DFT results

crystal, space group, system, theory, remark, result
LaHfSbO6 (11-20), No. 149, 10.8 Å thick, TM, -, calculated bandgap energy 2.98 eV
CdSnGe2O6, C2/c, -, MACE-MPA-0 (machine-learned potential), -, Hill-averaged shear modulus GH 20.26 GPa; Young's modulus (Voigt–Reuss–Hill average) 54.31 GPa; VRH Poisson's ratio 0.340; polycrystalline longitudinal sound velocity 3.972 km/s; transverse acoustic velocity vT in polycrystalline form 1.955 km/s; Debye temperature ΘD from the average sound velocity 266.2 K
ZrPtSe2Te2, Cm, "sheet, 2 layers", HSE06+D3(BJ), -, calculated lowest direct bandgap 0.902 eV
FeAl2, No. 70, "V_Al×, supercell size: 48 atoms, chemical potential limit: Fe-rich", r²SCAN, doubtful, formation energy E_f 0.28 eV
ZrPd4Al3, No. 166, "Hf_Zr, 1-in-4 replacement", r²SCAN+SOC, -, DOS near EF (about ±0.4 eV) 0.476 states/eV per atom
Pd7Ni5, -, "(100) surface slab, ≈11 Å thick, Ni → Cu substitution at the outermost Ni sites", GGA-PBEsol, -, vacuum work function 5.06 eV
Sc3RuAg2, -, "(110) surface slab, slab thickness of about 9 Å, surface indexed in the ordered cell", GGA-PBEsol, -, vacuum work function 3.78 eV
CaC12, No. 191, "freestanding sheet, 1-layer-thick film", HSE12s, -, DOS near EF (about ±0.2 eV) 0.161 states/eV per atom
SrRu2Ge2, Fddd, -, PET-MAD-S 1.6 (machine-learned potential), -, volume 20.4 Å³ per atom
NbWS3Se, -, "Br_Se in a sheet, 1-in-6 replacement", HSE, -, DOS near EF (about ±0.4 eV) 0.264 states/eV per atom
ordered TiIn0.8Al0.2, No. 123, -, r²SCAN+rVV10, -, DOS near EF (about ±0.2 eV) 0.741 states/eV per atom
BaMnPtO6, No. 149, -, ωB97X, -, largest local magnetic moment (spin contribution) 2.850 μB
SnGe2Si9, No. 8, "Sn_i×, supercell size: 36 atoms, reference: pure elements", r²SCAN+SOC, doubtful: it includes the strain energy of another functional's geometry, formation energy E_f 4.31 eV
Cd3SnS4, No. 123, "Sn_Cd× (site 2 of 2), supercell size: 32 atoms, reference: pure elements", r²SCAN, -, formation energy E_f 0.82 eV
Nb3Ti5C8, R3m, "Sc substituting for Ti (site 4 of 5), 6.67% Sc", r²SCAN, -, a 3.116 Å; unit-cell parameter c 60.88 Å; average distance from the impurity site to the 6 nearest atoms 2.254 Å; relative variation of the volume per atom 0.840 %
V3Cr5, No. 123, "v_Cr× (next to 9 Cr and 5 V), calculated in a cell of 32 atoms", HSE12s, -, DOS near EF (about ±0.4 eV) 0.645 states/eV per atom